Va$_\text{V}$[0] (site 1 of 2) in zirconium vanadium carbide ZrV$_3$C$_4$ [R$\bar{3}$m, no. 166] (cell size N$_{atoms}$ = 32) was studied in DFT-LDA, where its density of states within about 0.4 eV of the Fermi energy equals 0.443 states/eV per atom.

Within PET-OMAD-S+D3(BJ) (machine-learned potential), AgPbI3 [Cmc21] (remark: without LO-TO splitting) is found to have a highest Γ-point phonon frequency of 132 cm-1.

Within GGA-PBEsol, the Hf-Pd-Ag compound Hf$_2$Pd$_3$Ag [P4mm, no. 99] is found to have a density of states within about 0.4 eV of the Fermi energy of 0.406 states/eV per atom.

Pd7In [Fm-3m] was studied in r2SCAN+SOC, where its density of states within about 0.4 eV of the Fermi energy equals 1.130 states/eV per atom.

GeBi$_2$S$_4$ [R$\bar{3}$m, no. 166] was studied in r2SCAN meta-GGA, where its computed band gap E$_g$ equals 1.0 eV.

Within GGA-PBEsol, La5Se4S [I4/mmm] is found to have a compression modulus of 79 GPa.

The (100) surface of CdGeO3 perovskite [Pnma] (10.6 Å film) was studied in HSE06 hybrid DFT, where its computed band gap E$_g$ equals 2.7 eV.

Within GGA-PBEsol, the titanium platinum nickel germanide Ti$_3$Pt$_2$NiGe$_3$ [P3m1, no. 156] (remark: without LO-TO splitting) is found to have a highest Γ-point phonon frequency of 308 cm-1.

Va$_\text{Ga}$[0] in Ag$_2$GaGeTe$_4$ [I$\bar{4}$, no. 82] (cell size N$_{atoms}$ = 32) was studied in HSE06 hybrid DFT, where its density of states within about 0.4 eV of the Fermi energy equals 0.258 states/eV per atom.

Within MACE-MPA-0+D3(BJ) (machine-learned potential), the barium indium oxide Ba$_2$In$_2$O$_5$ [C2/m, no. 12] is found to have a compression modulus of 76 GPa.

Within vdW-DF-C09, the Cr-Fe-Rh compound CrFe$_4$Rh [F$\bar{4}$3m, no. 216] (remark: doubtful) is found to have a density of states within about 0.4 eV of the Fermi energy of 0.963 states/eV per atom, a spin polarisation in the vicinity of the Fermi level of 11.47 % and a largest on-site spin moment of 2.008 Bohr magnetons.

Within GGA-PBEsol, Pd$_\text{Pt}$ in Ir-Pt compound Ir$_2$Pt [P$\bar{3}$m1, no. 164] (1 out of 9) is found to have a density of states within about 0.4 eV of the Fermi energy of 1.157 states/eV per atom.